Computed values

ZnSrAsF (P4/nmm) by r2SCAN => elastic stiffness C11 135 GPa, elastic stiffness C12 22.7 GPa, elastic stiffness C13 37.7 GPa, elastic stiffness C33 83.8 GPa, elastic stiffness C44 34.6 GPa, elastic stiffness C66 24.5 GPa